DFT results

Compound; System; Theory; Remark; Result
La_Hf in the W(110)/a-HfO2/W(110) stack with 6.2 excess O per nm²; interface 1, 2.7 Å from the electrode's outermost plane, site with 7 O neighbours, 8.8×10¹³ per cm²; LAK; "one site in one model; includes a wider rearrangement of the stack; not checked against measurements"; ΔE_form (Fermi level of the electrode, dhcp La and hcp Hf reference phases) 0.21 eV
Al-for-Hf substitution in a metal-insulator-metal structure (TiN(111) electrodes, orthorhombic Hf0.5Zr0.5O2, 5.6 excess O per nm²); in orthorhombic Hf0.5Zr0.5O2, 3.1 Å from the outermost electrode plane at interface 1, site coordinated by 7 O, areal density 6.3×10¹³ cm⁻²; HSE06; "one site in one model; run without spin; a hybrid's energy for a metal is a doubtful reference; not checked against measurements"; formation energy at the electrode's Fermi level, against fcc Al and hcp Hf 0.86 eV